First-principles data

short-circuited Mo(110)/wurtzite Al0.67Sc0.33N(0001)/Mo(110) capacitor, 8 cation planes thick, ordered alloy with zigzag chains of the rarer cation, bcc Mo strained to fit the film, abrupt single-domain model, with Pt in place of the metal of the electrode's first plane at its top interface, polarized toward the top interface, at the interface that the polarization points away from
functional: r2SCAN+rVV10
remark: not checked against measurements; an electrode reconstructed
areal density of N(film)–Mo(electrode) contacts: 19.3 per nm²
shortest distance from a film nitrogen atom to an electrode molybdenum atom: 2.07 Å
average N(film)–Mo(electrode) bond length: 2.33 Å
areal density of Al(film)–Mo(electrode) contacts: 14.5 per nm²
shortest distance from a film aluminum atom to an electrode molybdenum atom: 2.66 Å
average Al(film)–Mo(electrode) bond length: 2.95 Å